Computed values

r2SCAN run on orthorhombic CaVO3 finished: mass per unit volume = 4.33 g/cm^3, E_hull (compound itself excluded from the hull) = -15 meV per atom, E_coh per atom = 6.08 eV per atom, DOS at E_F = 0.31 per eV per atom [experiment: density = 4.291 g/cm³ (perovskite type, X-ray cell volume)]
r2SCAN run on AuGaO2 (P63/mmc) finished: bulk modulus = 179 GPa
r2SCAN run on TiV2W4Tl (I4/mmm, #139) finished: bulk modulus = 159 GPa
r2SCAN run on Co3Ga2B3 (Cmcm, #63) finished: volume per atom = 10.1 Å^3/atom